Within r2SCAN, substitutional Mg at the Σ5(310)[001] symmetric tilt grain boundary in fcc Cu (0.20 nm² of GB area per Mg atom, stretched perpendicular to the GB plane at 0 K, in-plane lattice parameters fixed, bicrystal of 40 sites, 3.6 Å minimum width, GBs 12 Å apart, strain measured from the undoped bicrystal length, tension taken as positive) is found to have a normal stress at 18% strain of 15.8 GPa and a normal stress at 18.75% strain of 15.8 GPa.